Calculated properties

PBEsol on HSE06 geometries gives a zinc-on-gallium antisite in InGaZnO4 [P2/m] (Ga and Zn ordered in rows, charge +1, spin 1, about Cs symmetry, nucleus: In with 6 O at 2.14 to 2.24 Å, 3.28 Å from the atom with the most spin, mean of 2 alike) (remark: the isotropic part lacks core polarization) an isotropic ¹¹⁵In hyperfine coupling a of -20.5 MHz and an axial ¹¹⁵In hyperfine coupling b (A∥ = a + 2b) of 0.35 MHz.